At the r2SCAN+rVV10 level, PdSiS3 (C2/m, No. 12) shows a formation energy of -0.62 eV/atom.
According to r2SCAN+rVV10, CsBaPS4 (Pnma, No. 62) has a formation energy of -1.46 eV/atom.